Mo2Se3Te [Pm, #6], 2D sheet, 2 layers thick | r2SCAN+D3(BJ) (remark: doubtful) | work function Φ 5.36 eV
CaCrO3, (001) slab, thickness ≈ 8 Å, Se substituted for the outermost O | r²SCAN | work function Φ 5.50 eV
Y3NiCu2Al3 [P-62m], (10-10) surface, 18.0 Å film | rMS-RPBEl | work function Φ 2.76 eV
URh2Ge2 (100) [P4/nmm, #129], film 4.1 angstroms in thickness | HSE (remark: not the ground state; doubtful) | work function Φ 3.76 eV
Ra2YMoO6 (110) [Fm-3m, #225], film 6.0 angstroms in thickness | GGA-PBEsol | work function Φ 3.09 eV
TaNiAl2, (110) slab, ca. 8 Å thick, in the ordered crystal's own setting | TASK | work function Φ 4.16 eV
Pd2AgCu3 (101) [P4/mmm, #123], film 11.4 angstroms in thickness | TM | work function Φ 4.62 eV
V3Cr2Ru (101) [P4/mmm, #123], film 8.3 angstroms in thickness | LDA | work function Φ 3.70 eV